Calculated properties

Within DD-r²SCANH, zincblende strontium oxide (space group F-43m) is found to have a computed energy gap of 5.31 eV. Experiment gives SrO (rock-salt, Fm-3m) a band gap of 5.9 eV.